DFT results

r2SCAN run on AlB2-type manganese diboride finished: magnetic moment per atom = 0.0 Bohr magnetons per atom; vs lab value: saturation moment per atom 0.0833 μB (AlB2 type, bulk magnetic measurements)
r²SCAN+U run on alpha-Mn2V2O7 (space group P-1) finished: elongation of the Wulff polyhedron = 1.24, equilibrium crystal shape (ECS) flatness = 1.06, percentage of total facet area from the dominant form in the equilibrium morphology = 22 %, average surface energy of the equilibrium crystal shape = 0.62 J/m^2, formation energy ΔEf for a 5 nm crystallite = -2.258 eV atom⁻¹, Wulff shape sphericity Ψ = 0.88
r2SCAN run on monoclinic NaLaSe2 (space group #12) finished: high-frequency dielectric constant ε∞ (r2SCAN) = 5.64
r2SCAN run on orthorhombic Y3PdAu (space group #26) finished: calculated density = 7.64 g/cc, E_coh = 4.72 eV atom⁻¹, DOS at the Fermi level = 0.991 per eV per atom
r2SCAN run on triclinic Y5TaWO12 (space group #2) finished: incompressibility = 167 GPa
r2SCAN run on orthorhombic ScZr3Si5Sb (space group #63) finished: calculated density = 5.29 g/cc, E_compound − E_competing phases = 64 meV per atom, E_coh = 5.45 eV atom⁻¹, DOS at the Fermi level = 0.36 per eV per atom
HSE06 run on tetragonal Ba3SiO5 (tribarium silicate) (space group #140) finished: magnetic moment per atom = 0.0 Bohr magnetons per atom
r²SCAN+rVV10 run on rhombohedral GaAlGe2Se2 (space group #160) finished: magnetic moment per atom = 0.0 Bohr magnetons per atom
RPBE run on CaGdTl2 (space group P4/mmm), (100) surface (remark: on the GdTl side of (100), next to Ca, Gd and Tl) finished: RPBE energy of N2 fragments coadsorbed on neighboring sites = -1.91 eV
r2SCAN run on trigonal Na4Ca2GeSe2 (space group #164) finished: modulus of rigidity = 19 GPa, Young's modulus (Y) = 48 GPa
r²SCAN+rVV10 run on CsZr2OTe2 (space group P4/mmm) finished: calculated density = 5.82 g/cc, E_compound − E_competing phases = 25 meV per atom, E_coh = 5.22 eV atom⁻¹, DOS at the Fermi level = 0.24 per eV per atom
r2SCAN run on monoclinic Co3NiGe4 (space group #6), (10-1) facet finished: surface energy σ = 1.7 J/m^2
r2SCAN run on orthorhombic SmNi4Si (space group #65) finished: atomic volume = 14 Å3/atom
r2SCAN run on tetragonal BaLaAlTiO6 (space group #129) finished: magnetic moment per atom = 0.0 Bohr magnetons per atom
r2SCAN run on trigonal HgAl4 (space group #147) finished: magnetic moment per atom = 0.0 Bohr magnetons per atom
PBEsol run on tetragonal TaNi12Ge3 (space group #123) finished: E_form = -0.4 eV atom⁻¹
r2SCAN run on monoclinic Pd4S (tetrapalladium sulfide) (space group #12) finished: magnetic moment per atom = 0.0 Bohr magnetons per atom
r2SCAN run on triclinic Ce2Gd4NiO12 (space group #2) finished: modulus of rigidity = 71 GPa, Young's modulus (Y) = 185 GPa
r²SCAN+U run on triclinic W9PoO30 (space group #2) finished: calculated density = 7.40 g/cc, E_compound − E_competing phases = 43 meV per atom
r2SCAN run on tetragonal LiNi2H3 (space group #139) (remark: the magnetic order is undecided) finished: largest local moment = 0.14 μ_B, saturation magnetization = 0.00 T, abs((N_↑ − N_↓)/(N_↑ + N_↓)) at EF = 0.00 %, energy advantage of parallel spin alignment over the best alternative arrangement = 0.0 meV per magnetic atom
r2SCAN run on hexagonal W10Ga2C9 (space group #187), (0001) facet, slab: large finished: O adsorption energy (r2SCAN) = -1.22 eV
r²SCAN+rVV10 run on rhombohedral Ca3CdZnAs2S2 (space group #160) finished: magnetic moment per atom = 0.0 Bohr magnetons per atom
r2SCAN run on monoclinic GeTeO5 (space group #14) finished: magnetic moment per atom = 0.0 Bohr magnetons per atom
r2SCAN run on chalcopyrite Ga2AsP finished: E_form = -0.5 eV atom⁻¹